{"formula": "Sc2HfIn3", "sg": "P4/mmm, #123", "case": "neutral In-site vacancy (next to 4 In and 8 Sc), 24 atoms/cell", "xc": "r2SCAN meta-GGA", "mean density of states in a window of roughly ±0.4 eV centred on EF [states/eV per atom]": 0.795}
{"formula": "Mn6Fe4CoGe", "sg": "Amm2, #38", "xc": "DFT (PBEsol)", "mean density of states in a window of roughly ±0.4 eV centred on EF [states/eV per atom]": 1.185, "near-EF spin polarization [%]": 41.76, "maximum site-projected spin moment [μB]": 1.897, "formation energy referenced to the Cmmm phases of Mn6Co5Ge and Mn6Fe5Ge [meV/atom]": 12.98}